Calculated properties

Calculations on trigonal C6H16ClN (space group P31c) with r2SCAN+rVV10 yield an energy of formation of -0.26 eV per atom.
Calculations on orthorhombic V13Pd3 (space group Amm2) with r²SCAN yield an energy of formation of -0.13 eV per atom.
Calculations on monoclinic HgV2Te4 (space group C2/m) with r2SCAN+rVV10 yield an energy of formation of -0.38 eV per atom.
Calculations on hexagonal La3CoAl3Sn2 (space group P-62m) with r²SCAN yield an energy of formation of -0.59 eV per atom.
Calculations on monoclinic Rb2LaBiSe4 (space group P2/m) with r2SCAN+rVV10 yield an energy of formation of -1.50 eV per atom.
With r2SCAN+rVV10, we obtain for tetragonal AmTe2O5Br (space group I4/mmm) an energy of formation of -1.74 eV per atom.
With r²SCAN, we obtain for VRu3Ga2 (space group P4/mmm) an energy of formation of -0.44 eV per atom.
Calculations on orthorhombic MgPtP (space group Pmc21) with r²SCAN yield an energy of formation of -0.80 eV per atom.
With r²SCAN, we obtain for tetragonal AcFePH (space group P4/nmm) an energy of formation of -0.86 eV per atom.
With r²SCAN, we obtain for orthorhombic ScHf2Fe4Ge4 (space group Immm) an energy of formation of -0.46 eV per atom.
With r²SCAN, we obtain for monoclinic Eu2Ni2Al3 (space group C2/m) an energy of formation of -0.46 eV per atom.
With r²SCAN, we obtain for tetragonal Pd5GaSi (space group P4/mmm) an energy of formation of -0.59 eV per atom.
Calculations on YPd9Sn2 (space group P4/mmm) with r²SCAN yield an energy of formation of -0.62 eV per atom.
With r²SCAN, we obtain for tetragonal Ag5Zn2Sn (space group I4/mmm) an energy of formation of 0.07 eV per atom.
Calculations on triclinic Ca3Ga3N5 (space group P-1) with r²SCAN yield an energy of formation of -0.85 eV per atom.
Calculations on orthorhombic CuPdF5 (space group Immm) with r²SCAN yield an energy of formation of -1.57 eV per atom.